First-principles data

gaseous Re(O)H, name: hydridooxorhenium / binary-encounter-Bethe (BEB) theory on G0W0 levels//ωB97X-D3(BJ) (remark: not checked against measurements; a ground state's spin is unsure) / total electron-impact ionization cross section at 10 eV 0.350 Å² / total electron-impact ionization cross section at 12 eV 0.953 Å² / total electron-impact ionization cross section at 15 eV 2.03 Å² / total electron-impact ionization cross section at 20 eV 3.90 Å² / total electron-impact ionization cross section at 30 eV 6.13 Å² / total electron-impact ionization cross section at 50 eV 7.74 Å²
gaseous CoS, name: cobalt monosulfide / binary-encounter-Bethe (BEB) theory on G0W0 levels//ωB97X-D3(BJ) (remark: not checked against measurements) / total electron-impact ionization cross section at 10 eV 0.380 Å² / total electron-impact ionization cross section at 12 eV 1.21 Å² / total electron-impact ionization cross section at 15 eV 2.49 Å² / total electron-impact ionization cross section at 20 eV 4.12 Å² / total electron-impact ionization cross section at 30 eV 6.27 Å² / total electron-impact ionization cross section at 50 eV 7.88 Å²
gaseous Ti(NCO)(NMe2)3, name: tris(dimethylamido)(isocyanato)titanium / binary-encounter-Bethe (BEB) theory on G0W0 levels//ωB97X-D3(BJ) (remark: not checked against measurements) / total electron-impact ionization cross section at 10 eV 0.617 Å² / total electron-impact ionization cross section at 12 eV 1.99 Å² / total electron-impact ionization cross section at 15 eV 4.94 Å² / total electron-impact ionization cross section at 20 eV 12.3 Å² / total electron-impact ionization cross section at 30 eV 23.2 Å² / total electron-impact ionization cross section at 50 eV 32.3 Å²
gaseous In(NH2), name: amidoindium / binary-encounter-Bethe (BEB) theory on G0W0 levels//ωB97X-D3(BJ) (remark: not checked against measurements) / total electron-impact ionization cross section at 10 eV 0.475 Å² / total electron-impact ionization cross section at 12 eV 1.21 Å² / total electron-impact ionization cross section at 15 eV 2.23 Å² / total electron-impact ionization cross section at 20 eV 3.79 Å² / total electron-impact ionization cross section at 30 eV 5.79 Å² / total electron-impact ionization cross section at 50 eV 7.50 Å²
gaseous 1-C6H12, name: 1-hexene / binary-encounter-Bethe (BEB) theory on G0W0 levels//ωB97X-D3(BJ) (remark: not checked against measurements) / total electron-impact ionization cross section at 10 eV 0.0330 Å² / total electron-impact ionization cross section at 12 eV 0.358 Å² / total electron-impact ionization cross section at 15 eV 2.04 Å² / total electron-impact ionization cross section at 20 eV 5.88 Å² / total electron-impact ionization cross section at 30 eV 11.6 Å² / total electron-impact ionization cross section at 50 eV 16.1 Å²
gaseous AlH2(NEt2), name: (diethylamido)dihydridoaluminium / binary-encounter-Bethe (BEB) theory on G0W0 levels//ωB97X-D3(BJ) (remark: not checked against measurements) / total electron-impact ionization cross section at 10 eV 0.216 Å² / total electron-impact ionization cross section at 12 eV 0.740 Å² / total electron-impact ionization cross section at 15 eV 2.70 Å² / total electron-impact ionization cross section at 20 eV 7.01 Å² / total electron-impact ionization cross section at 30 eV 13.0 Å² / total electron-impact ionization cross section at 50 eV 17.5 Å²
gaseous Sc(SMe)3, name: tris(methanethiolato)scandium / binary-encounter-Bethe (BEB) theory on G0W0 levels//ωB97X-D3(BJ) (remark: not checked against measurements) / total electron-impact ionization cross section at 10 eV 0.650 Å² / total electron-impact ionization cross section at 12 eV 2.85 Å² / total electron-impact ionization cross section at 15 eV 6.39 Å² / total electron-impact ionization cross section at 20 eV 12.4 Å² / total electron-impact ionization cross section at 30 eV 20.2 Å² / total electron-impact ionization cross section at 50 eV 25.4 Å²
gaseous V(CF3)Cl3, name: trichloro(trifluoromethyl)vanadium / binary-encounter-Bethe (BEB) theory on Hartree-Fock orbitals with an ωB97M-V threshold (remark: not checked against measurements) / total electron-impact ionization cross section at 10 eV 0.00315 Å² / total electron-impact ionization cross section at 12 eV 0.0560 Å² / total electron-impact ionization cross section at 15 eV 0.780 Å²
gaseous IrO2I2, name: diiododioxoiridium / binary-encounter-Bethe (BEB) theory on Hartree-Fock orbitals with an ωB97M-V threshold (remark: not checked against measurements; its ionization threshold is unsure) / total electron-impact ionization cross section at 10 eV 0.0461 Å²
gaseous pyridazine / binary-encounter-Bethe (BEB) theory on Hartree-Fock orbitals with an ωB97M-V threshold (remark: not checked against measurements) / total electron-impact ionization cross section at 10 eV 0.0852 Å²
gaseous Ta(NH2)5, name: pentaamidotantalum / binary-encounter-Bethe (BEB) theory on G0W0 levels//ωB97X-D3(BJ) (remark: not checked against measurements) / total electron-impact ionization cross section at 10 eV 0.475 Å² / total electron-impact ionization cross section at 12 eV 1.90 Å² / total electron-impact ionization cross section at 15 eV 4.38 Å² / total electron-impact ionization cross section at 20 eV 8.89 Å² / total electron-impact ionization cross section at 30 eV 14.8 Å² / total electron-impact ionization cross section at 50 eV 19.6 Å²
gaseous AuMe3(PMe3), name: trimethyl(trimethylphosphine)gold / binary-encounter-Bethe (BEB) theory on G0W0 levels//ωB97X-D3(BJ) (remark: not checked against measurements) / total electron-impact ionization cross section at 10 eV 0.693 Å² / total electron-impact ionization cross section at 12 eV 2.04 Å² / total electron-impact ionization cross section at 15 eV 5.62 Å² / total electron-impact ionization cross section at 20 eV 12.8 Å² / total electron-impact ionization cross section at 30 eV 22.8 Å² / total electron-impact ionization cross section at 50 eV 30.2 Å²